[r2SCAN ΔSCF on r2SCAN+rVV10 geometries] hydroxylated wurtzite ZnO(0001) (5.6 bridging OH/nm²), surface O atom (bonded to H and 2 Zn; 0.1 Å above the adsorbate-free surface's top heavy atom) beside the adsorbed product of the step OH* + AcOH → OAc* + H2O, coverage 0.92 per nm² (remark: the slab has an unscreened polarization field; the product may have lower forms): final-state relaxation term in BE(O 1s) − BE(substrate O 1s) = 1.03 eV